{"formula": "erbium copper aluminum silicide Er₃Cu₃AlSi₂", "sg": "Cmc2₁, orthorhombic", "case": "(312) face", "xc": "r2SCAN", "remark": "perhaps lowered by a distortion", "surface energy [J/m2]": 1.34}
{"formula": "SrLaCdNbO6", "sg": "P21", "case": "(012) surface", "xc": "r2SCAN", "surface energy [J/m2]": 1.18}